DFT (r2SCAN) run on CuNdSi (space group P63/mmc, #194) finished: G = 52 GPa, E-modulus = 132 GPa
r2SCAN+U run on CrInO3 (space group Pnma, #62) finished: G = 99 GPa, E-modulus = 256 GPa
DFT (r2SCAN) run on Sn22GdSbO48 (space group Cmm2, #35) finished: G = 95 GPa, E-modulus = 247 GPa
DFT (r2SCAN) run on Al2ZnGeAs4 (space group P-42m, #111) finished: G = 44 GPa, E-modulus = 110 GPa
r2SCAN+U run on Ti6Mg6BaLi2O20 (space group R-3, #148) finished: G = 65 GPa, E-modulus = 167 GPa
r2SCAN+U run on CoFeSi2O6 (space group P21/c) finished: G = 60 GPa, E-modulus = 151 GPa
r2SCAN+rVV10 run on InCdHgAgSe4 (space group I-4, #82) finished: G = 13 GPa, E-modulus = 36 GPa
r2SCAN+D4 run on Pr7O8Te2 (space group I4mm, #107) finished: G = 23 GPa, E-modulus = 60 GPa
DFT-PBEsol run on In2AgKS4 (space group I-42m, #121) finished: G = 9 GPa, E-modulus = 24 GPa
DFT (r2SCAN) run on Ni3Ca4O10 (space group P21/c, #14) finished: G = 58 GPa, E-modulus = 151 GPa
DFT (r2SCAN) run on trisilicon tetranitride (space group R3, #146) finished: G = 116 GPa, E-modulus = 285 GPa; vs lab value: Si3N4 (phase not stated): shear modulus 123 GPa (isotropic average); Si3N4 (β (hexagonal), P63/m): Young's modulus 290 GPa
r2SCAN+rVV10 run on ZrCaSb (space group P4/nmm, #129) finished: G = 39 GPa, E-modulus = 98 GPa